- rhombohedral GaRh2Y4 (R-3m): r2SCAN ΔE_f -0.68 eV per atom
- tetragonal Cr4LaC4 (I4/m): r2SCAN ΔE_f -0.10 eV per atom
- monoclinic PuPbNa2I8 (P2/m): r²SCAN+U ΔE_f -1.11 eV per atom
- monoclinic MnRaCl5 (Cc): r²SCAN+U+rVV10 ΔE_f -1.97 eV per atom
- hexagonal In3Au2PtSc3 (P-62m): r2SCAN ΔE_f -0.85 eV per atom
- orthorhombic Ti2HfSe (Cmcm): r2SCAN ΔE_f -0.73 eV per atom
- trigonal Ni2ZnRb3F9 (P-3m1): r²SCAN+U ΔE_f -2.71 eV per atom
- orthorhombic Zn3Nd (Pnma): r2SCAN ΔE_f -0.38 eV per atom